Task: estimate the DFT-r2SCAN result for B-Ta2O5 (space group C2/c) (+0.75% biaxial strain in the (010) plane).
Answer: distance from oxygen to the furthest atom in its first coordination sphere 2.155 Å and lattice strain perpendicular to the (010) planes -0.620 %

Task: estimate the DFT-PBE result for BaSrTa2O6 (space group Amm2) (+2.4% uniaxial strain along [100]).
Answer: distance from oxygen to the furthest atom in its first coordination sphere 2.110 Å and ⟨ε⊥⟩ -0.730 %

Q: What does DFT-PBE give for GeSiN2O (space group Cm) (+2% uniaxial strain along [010])?
A: The distance from oxygen to the furthest atom in its first coordination sphere is 1.782 Å and the ⟨ε⊥⟩ is -0.475 %.

Task: estimate the DFT-PBE result for orthorhombic silver iron oxide (space group Cmcm, No. 63) (ε_[100] = +2%, uniaxial).
Answer: distance from oxygen to the furthest atom in its first coordination sphere 2.100 Å and ⟨ε⊥⟩ -0.469 %

Q: What does DFT (LDA) give for orthorhombic NbTaMo2O8 (space group Cmm2, No. 35) (-3% (001) biaxial strain)?
A: The distance from oxygen to the furthest atom in its first coordination sphere is 2.115 Å and the lattice strain perpendicular to the (001) planes is 4.133 %.

Task: estimate the DFT-r2SCAN result for monoclinic VTaO5 (space group P2/m, No. 10) (at 10 GPa).
Answer: distance from oxygen to the furthest atom in its first coordination sphere 2.054 Å and volume change -7.956 %

Task: estimate the DFT-PBEsol result for orthorhombic SnTiCa2O6 (space group Pmm2, No. 25) (at 8 GPa).
Answer: distance from oxygen to the furthest atom in its first coordination sphere 2.032 Å and volume change -5.415 %

Q: What does DFT (LDA) give for monoclinic cadmium metastannate (space group C2/m, No. 12) (-2% (001) biaxial strain)?
A: The distance from oxygen to the furthest atom in its first coordination sphere is 2.184 Å and the lattice strain perpendicular to the (001) planes is 3.308 %.

Q: What does DFT-r2SCAN give for monoclinic Ga3AsP2O12 (space group C2, No. 5) (-1.6% (001) biaxial strain)?
A: The distance from oxygen to the furthest atom in its first coordination sphere is 1.842 Å and the lattice strain perpendicular to the (001) planes is 0.814 %.

Q: What does DFT-PBE give for monoclinic Ir2NbHfO8 (space group C2/m, No. 12) (ε_[001] = +2%, uniaxial)?
A: The distance from oxygen to the furthest atom in its first coordination sphere is 2.109 Å and the ⟨ε⊥⟩ is -0.855 %.

Task: estimate the DFT-PBE result for AgCuO4 (space group Imma).
Answer: distance from oxygen to the furthest atom in its first coordination sphere 2.076 Å

Task: estimate the DFT-r2SCAN result for orthorhombic ZnPt3O6 (space group Cmmm, No. 65) (ε_[100] = +1%, uniaxial).
Answer: distance from oxygen to the furthest atom in its first coordination sphere 2.176 Å and ⟨ε⊥⟩ -0.287 %

Task: estimate the DFT-PBEsol result for Ga3AlO6 (space group Cm) (-0.5% biaxial strain in the (010) plane).
Answer: distance from oxygen to the furthest atom in its first coordination sphere 2.066 Å and lattice strain perpendicular to the (010) planes 0.280 %

Task: estimate the DFT-PBEsol result for orthorhombic Al2ScLaO6 (space group Imm2, No. 44).
Answer: distance from oxygen to the furthest atom in its first coordination sphere 2.140 Å

Q: What does DFT-r2SCAN give for orthorhombic ordered Ta0.5Nb0.5O2 (space group Pmmm, No. 47) (at 3 GPa)?
A: The distance from oxygen to the furthest atom in its first coordination sphere is 2.090 Å and the volume change is -1.107 %.

Task: estimate the DFT-PBE result for monoclinic Zn5MgO6 (space group Cm, No. 8) (-1.6% (001) biaxial strain).
Answer: distance from oxygen to the furthest atom in its first coordination sphere 2.010 Å and lattice strain perpendicular to the (001) planes 1.755 %

Task: estimate the DFT-PBE result for monoclinic TaNb2TiO8 (space group Pm, No. 6) (+1.2% (010) biaxial strain).
Answer: distance from oxygen to the furthest atom in its first coordination sphere 2.222 Å and lattice strain perpendicular to the (010) planes -0.956 %

Q: What does DFT-PBE give for thortveitite-type magnesium diarsenate (space group C2/m, No. 12) (+3% (010) biaxial strain)?
A: The distance from oxygen to the furthest atom in its first coordination sphere is 1.749 Å and the lattice strain perpendicular to the (010) planes is -2.669 %.

Q: What does DFT-PBE give for SnSi3O8 (space group Cmmm)?
A: The distance from oxygen to the furthest atom in its first coordination sphere is 2.191 Å.

Task: estimate the DFT-PBEsol result for orthorhombic PVO4 (space group Cmmm, No. 65).
Answer: distance from oxygen to the furthest atom in its first coordination sphere 1.753 Å

Task: estimate the DFT-PBEsol result for Hf2ZrNbO8 (space group Pmm2) (+2% biaxial strain in the (001) plane).
Answer: distance from oxygen to the furthest atom in its first coordination sphere 2.614 Å and lattice strain perpendicular to the (001) planes -0.820 %

Task: estimate the DFT-PBEsol result for orthorhombic zinc metasilicate (space group Imm2, No. 44) (+1.2% (100) biaxial strain).
Answer: distance from oxygen to the furthest atom in its first coordination sphere 2.036 Å and lattice strain perpendicular to the (100) planes -0.554 %

Task: estimate the DFT-PBEsol result for monoclinic VNb2TaO10 (space group Pm, No. 6) (at 4 GPa).
Answer: distance from oxygen to the furthest atom in its first coordination sphere 2.169 Å and volume change -2.244 %

Task: estimate the rev-vdW-DF2 result for W2O3S3 (space group Cmm2) (at 2 GPa).
Answer: distance from oxygen to the furthest atom in its first coordination sphere 1.889 Å and volume change -12.29 %